chalcopyrite-ordered GaSb₀.₅As₀.₅; r²SCAN+rVV10; mean linear thermal expansion at 300 K: 6.3 ppm/K; mean linear thermal expansion from 300 to 1000 K: 6.7 ppm/K; fully quasi harmonic thermal expansion at 300 K: 6.5 ppm/K; mean Gruneisen parameter at 300 K: 0.78; thermal pressure at 300 K: 1.2 MPa/K; zero point swelling: 0.34 % of volume
Sc3InN2 (space group P63/mmc); r2SCAN; mean linear thermal expansion at 300 K: 8.4 ppm/K; mean linear thermal expansion from 300 to 1000 K: 9.5 ppm/K; fully quasi harmonic thermal expansion at 300 K: 8.7 ppm/K; mean Gruneisen parameter at 300 K: 1.40; thermal pressure at 300 K: 3.2 MPa/K; zero point swelling: 0.62 % of volume